| Crystal | Symmetry | System | Functional | Remark | Result |
|---|---|---|---|---|---|
| SiO2-on-Si3N4 structure (model no. 2) | - | N atom (bonded to 3 Si at 1.75 to 1.79 Å; 1.8 Å from the defect's centre; 1.3 Å into the amorphous Si3N4 from the interface) at a Si dangling bond (backed by three N) (charge 0; spin moment 1 μB; 2.4 Å into the amorphous Si3N4 from the interface) in a stack | HSE06 ΔSCF | atoms' shifts narrowly missed their lab check; one small model of the interface; the mean of any spin-split line | ΔBE (N 1s, same atom, with defect minus without) -0.02 eV |
| amorphous In-Ga-O with In:Ga = 3:1 | - | O atom (neighbours Ga at 1.88 Å (which has 4 O), Ga at 1.94 Å (5 O), In at 2.12 Å (5 O); 2.93 Å from the defect) at an O vacancy (charge 0; the missing O was bonded to 3 In and 1 Ga; nearest metals Ga at 1.6 Å, In at 1.9 Å, In at 2.4 Å, In at 2.5 Å and In at 3.7 Å), 1 eV broadening, energy scale calibrated to ZnO's measured peak | r²SCAN with half a core hole | not checked against measurements; a learned potential made the glass | oxygen K-edge photoabsorption cross section at peak 1 of 5 0.79 Mb; O K-edge XAS intensity at the top of peak 2 of 5 (as a cross section) 0.85 Mb; absolute height of the 3rd of 5 oxygen K-edge absorption peaks 0.76 Mb; peak absorption cross section σ_peak at the oxygen K edge (4th peak out of 5) 0.72 Mb; peak absorption cross section σ_peak at the oxygen K edge (5th peak out of 5) 0.82 Mb |
| amorphous multicomponent oxide with In, Ga and Zn cations in a mole ratio of 5:1:3 | - | O atom (bonded to 2 In and 2 Zn at 2.01 to 2.15 Å), defect-free, quenched sample 3 | LAK on r²SCAN geometries | such values missed their lab check; a learned potential made the glass | nuclear quadrupole coupling constant C_Q of ¹⁷O -2.25 MHz |
| HfF4 (bulk) | C2/c | etch reaction HfF4(s) + 2 pyridine(g) → HfF4(py)2(g) (py = pyridine) | RPBE//r²SCAN+rVV10 | only r2SCAN+rVV10 has a lab check's verdict | overall reaction energy per atom removed -0.69 eV |
| the transition state in the aqueous cleavage of the Nb-O bond of NbO(OH)2-ONbO(OH)2 (a cluster model of Nb2O5) by water | - | 3 further explicit waters, in pure water, hydrolysis; at this point: Nb-O breaks | B3LYP-D4/C-PCM | - | d(Nb–O) for the bond to the leaving group 2.961 angstrom; modulus of the imaginary frequency ω_i 59 cm-1 |
| monoclinic HfO2 | - | point defect Ta_i, net spin 1 μB at charge -2 and 0 μB at charge -3 | r2SCAN meta-GGA | one charge is never the lowest (negative U); the carrier changes its orbital on the way; one charge would lose its carrier to a band; such barriers missed their lab check, and real ones can be far lower | classical barrier for electron capture at charge state -2 (configuration-coordinate diagram) 0.31 eV |
| MoCo2B4 | Immm | r2SCAN structure, axes a < b < c | DFT (PBEsol) | - | G/A (ballistic) across (111) 0.570 ×10¹⁵ S/m² |
| thermal ALD of Ir on Ir(111) from IrF6, then CH3CH2OH | - | doses: 10 Pa for 2 s then 100 Pa for 10 s, with 5 s purges | a mean-field microkinetic model on r²SCAN+rVV10//rev-vdW-DF2 (worse than guessing on published processes) | this model missed its lab check; no growth of Ir; that may be false, as this functional puts deposition too far uphill | net Ir loading per cycle at T = 100 °C 0.00 atoms/nm² |
| hexagonal La2O3 | P-3m1 | Ni on La's site | r²SCAN with HSE06 band edges | such peaks were too low in GaN; this method missed its lab check on levels | peak photon energy emitted if hole capture by the -2 charge state is radiative 2.10 eV |
| gas-phase reaction ZrCl(NH2)3 → Zr(NH2)3 + Cl | - | - | CCSD(T)//PBE0-D3(BJ) | not checked against measurements | bond dissociation enthalpy at 298 K 503.1 kJ/mol |
| uncovered (110) face of molybdenum | - | O atom (bonded to Mo, and to 3 Mo of the surface) of intact adsorbed MoO2Cl2, coverage 0.89 per nm² | r²SCAN on r²SCAN+rVV10 geometries | partly dissociated, with a bond stretched by over 18%; at best metastable, as a reacted form is lower | ground-state partial charge on O from Bader analysis -1.15 e; Bader charge on O in the core-hole state, including the charge of the hole -0.80 e; core-hole-induced increase in the adsorbate's Bader electron count (overestimates CT) 0.76 |
| polar o-phase (Pca21) HfO2 (001) film with 6 layers of metal ions and vacuum on both sides | - | polar axis c, 1×2 cell, with 2 × (OH⁻ added on the positive face and H⁺ added on the negative face), doped with 2 Sc for Hf and 1 O vacancy per 52 Å² cell, dopants in the middle layers | r²SCAN+rVV10 | not checked against measurements | solution energy (taking up bixbyite Sc2O3 and giving off monoclinic HfO2) 0.098 eV per Sc |
| CO2 adsorbed on TiN(111), with a full layer of O in the places of the next N, and H on one O in three | - | coverage 1.08 per nm², intact | vdW-DF2 | not checked against measurements; an idealized termination | adsorption energy (negative if bound) -0.39 eV |
| gaseous BOI | - | name: iodooxoboron | ωB97X-D3(BJ) | - | harmonic vibrational frequency of mode 1 of 4 (ascending order) 356 cm-1; harmonic vibrational frequency of mode 2 of 4 (ascending order) 358 cm-1; harmonic vibrational frequency of mode 3 of 4 (ascending order) 475 cm-1; harmonic vibrational frequency of mode 4 of 4 (ascending order) 2014 cm-1 |
| monoclinic ZrO2 | - | point defect La_Zr, charge -1, atom: Zr with 7 O at 1.98 to 2.27 Å, 4.0 Å from the defect | PBEsol ΔSCF on r²SCAN geometries | such values missed their lab check, which had only other elements | Zr 3d binding energy shift with respect to the pristine bulk -0.29 eV |
| Rh | Fm-3m | jump of one solute Ti atom into a neighboring Rh vacancy, 2.69 Å jump with fractional vector 0, 0.5, 0.5 | LAK + a wind-force scattering model | the same calculation in r2SCAN missed its lab check; its sign is often wrong in transition metals | wind effective charge–resistivity product K for current along the hop direction (negative if the atom is pushed with the electrons) 69 uOhm cm |
| low-density amorphous InGaZnO4 (4.75 g/cm³) | - | In atom (with a share of the trapped electrons; neighbours O at 2.07, 2.15, 2.19 and 2.30 Å; nearest metal In at 2.96 Å; 1.95 Å from the defect) at an O vacancy (charge 0; the missing O was bonded to 3 In; nearest metals In at 1.9 Å, In at 2.0 Å, In at 3.0 Å, Zn at 3.3 Å and In at 3.6 Å) | r2SCAN meta-GGA | a learned potential made the glass | change in s-orbital occupation in the atomic sphere relative to the same atom in the defect-free structure 0.08 |
| an isolated pair of neutral Nb and Ag atoms | - | lowest electronic state found | scalar-relativistic r²SCAN | - | energy of the highest occupied orbital at an internuclear distance of 1.3 Å -3.84 eV; energy of the highest occupied orbital at an internuclear distance of 1.4 Å -4.08 eV; energy of the highest occupied orbital at an internuclear distance of 1.5 Å -3.99 eV; energy of the highest occupied orbital at an internuclear distance of 1.6 Å -3.99 eV; energy of the highest occupied orbital at an internuclear distance of 1.8 Å -3.94 eV; energy of the highest occupied orbital at an internuclear distance of 2 Å -3.88 eV |
| wurtzite GaN with 18.8% Mg on the cation sublattice compensated by V_N on 6.25% of N sites | - | stress-free, one quasi-random Ga39Mg9N45 cell | r²SCAN+rVV10 | - | Bader charge of Ga (average) 1.63 e; Bader charge of Mg (average) 1.68 e; Bader charge of N (average) -1.74 e |
| gas-phase dissociative electron attachment e⁻ + ZnCl(NMe2) → ZnCl⁻ + NMe2 | - | - | r²SCAN-D4//ωB97X-D3(BJ) | not checked against measurements | thermochemical threshold E_th(0 K) 0.56 eV |
| Sc(OH)2(H2O)-NHSc(OH)2(H2O) in water | - | before any attack on the bond shown by the dash, its lowest tautomer has a proton moved | B3LYP-D4/C-PCM | - | d(Sc–N) for the bond to the leaving group 2.185 angstrom |
| clean Si(100)-p(2×2) surface with asymmetric dimers | - | Pt atom (bonded to 4 C, and to Si of the surface) of intact adsorbed Pt(MeCp)Me3, coverage 0.85 per nm² | r²SCAN+rVV10 | partly dissociated, with a bond stretched by over 18%; at best metastable, as a reacted form is lower | d_min(Pt–C) 2.03 angstrom; max. Pt-C bond distance 2.44 angstrom; Pt–Si bond length to the surface 2.45 angstrom; vertical distance above the highest heavy atom of the adsorbate-free surface 2.3 angstrom |
| bare Ru(0001) | - | P atom (bonded to 3 Ru of the surface) of reacted PCl3 (split into P (on Ru) and 3 × Cl (on Ru)), coverage 0.99 per nm² | r²SCAN on r²SCAN+rVV10 geometries | other products may be lower | ground-state partial charge on P from Bader analysis -0.13 e; Bader charge on P in the core-hole state, including the charge of the hole -0.44 e; core-hole-induced increase in the adsorbate's Bader electron count (overestimates CT) 1.32 |
| β-Si3N4 | - | O_N-B_Si complex, in its lowest form at each charge | DD-r²SCAN | the pair may not be bound; not checked against measurements | relaxation volume in charge state -2 with the Fermi level at the valence band maximum -4.8 Å3; V_rel (q = -2, E_F = CBM) -9.3 Å3; change in formation energy per unit tensile biaxial strain in the (001) plane for charge state -2 with the Fermi level at the valence band maximum 310 meV/%; strain derivative of the defect formation energy for uniaxial stress along [100] (tensile strain positive), charge state -2, E_F at the VBM, minimum over defect orientations 68 meV/%; upper limit over orientations of the formation energy vs. tensile strain slope, uniaxial stress along [100], charge -2, Fermi energy at the valence band edge 122 meV/% |
| fluorine interstitial defect in a-In-Ga-O, In/Ga = 1/1 | - | at a site where it rests at charge -1 as a fluoride ion, with F bonded to In at 2.14 Å, Fermi level at the conduction band minimum, against ½F2 | HSE06 (relaxed in HSE06) | a learned potential made the glass; not checked against measurements; one site in one model | E^f (q = -1) -3.07 eV |
| aqueous complexation reaction [Ir(NH3)2(H2O)4]3+ + NH3 = [Ir(NH3)3(H2O)3]3+ + H2O | - | - | ωB97M-V/SMD//B3LYP-D4 with 12 explicit outer waters plus a DLPNO-CCSD(T) correction found without them | the same calculation in ωB97M-V/SMD missed its lab check; the method's mean absolute error on like measurements is 2.3 log units | log10 of the association constant at 25 °C 12.7 |
| amorphous SiO2 with a surface OH density of 4.1 nm⁻² | - | Si atom (in Cl4Si2; bonded to 3 Cl and Si) of the adsorbed product of the step O-H* + O-Si(SiCl3)Cl2* → (O)2Si(SiCl3)Cl* + HCl (earlier: Si2Cl6 binds at O-H and loses Cl as HCl; SiCl3 = trichlorosilyl), coverage 0.69 per nm² | r²SCAN+rVV10 | one small patch, and a learned potential made the glass; the surface is metastable, as it has a lower form; the product may have lower forms | r(Si-Cl) 2.04 angstrom; Si–Si bond length 2.34 angstrom; vertical distance above the highest heavy atom of the adsorbate-free surface 0.4 angstrom |
| interstitial O in amorphous Ga-Zn oxide (Ga:Zn = 1:1) | - | at a site where it rests at charge 0 as a peroxide ion, with O bonded to Ga at 1.94 Å, Zn at 2.05 Å, Zn at 2.06 Å, and O bonded to Zn at 1.95 Å, Zn at 2.33 Å, Zn at 2.41 Å, Fermi level at the conduction band minimum, against ½O2 | DD-PBE0 | a learned potential made the glass; not checked against measurements, and a related check on crystals missed; one site in one model | E^f (q = 0) 1.06 eV; E^f (q = -2) -2.65 eV |
| Al6Re | Cmcm | antisite disorder, long-range order parameter 0.00, where 1 is ordered and 0 random, atoms at rest, averaged over directions | PBEsol + Kubo-Greenwood | not checked against measurements; the perfect host distorts too; the lattice partly rebuilt itself on relaxing; a cell changed shape, which a film might not allow; not fully relaxed | residual resistivity ρ_0 140 uOhm cm |
| Ni3Si | No. 221 | hydrogen trapped by the silicon vacancy, H next to 3 Ni | r2SCAN meta-GGA | - | shortest hydrogen-nickel distance 1.66 angstrom; d(H–V_Si) with the vacancy at the nearest ideal Si site 1.12 angstrom |
| CH3CH adsorbed on Ni-terminated δ-Ni2Si(100) (axes b < a < c) | - | - | rev-vdW-DF2 | this method missed its lab check | formation energy referenced to gas-phase CH4 and H2 1.52 eV |
| gas-phase reaction SbH2(NEtMe) → SbH2(NHMe) + C2H4 | - | - | transition-state theory on ωB97M(2)//PBE0-D3(BJ) | not checked against measurements | base-10 logarithm of the high-pressure limiting rate constant (in s⁻¹) at 200 °C -16.3; base-10 logarithm of the high-pressure limiting rate constant (in s⁻¹) at 300 °C -11.1; base-10 logarithm of the high-pressure limiting rate constant (in s⁻¹) at 400 °C -7.4 |